compound & space group & method & mean plasma frequency [eV] \\
\hline
Ta$_2$Se & #129 & r2SCAN, from the Fermi surface & 2.77 \\
PtNb$_2$ & #65 & r2SCAN, from the Fermi surface & 3.29 \\
CuSr & #63 & r2SCAN, from the Fermi surface & 4.31 \\
Nb2WO7F & Cmmm & r2SCAN+rVV10, from the Fermi surface & 3.44 \\
MnMo$_2$B$_2$ & #127 & r2SCAN, from the Fermi surface & 3.23 \\
GaV$_3$Nb$_2$ & #8 & r2SCAN, from the Fermi surface & 1.83 \\
Mn2Fe2N & P4/mmm & r2SCAN, from the Fermi surface & 2.78 \\
Zr2CS MAX phase & P63/mmc & r2SCAN, from the Fermi surface & 3.27 \\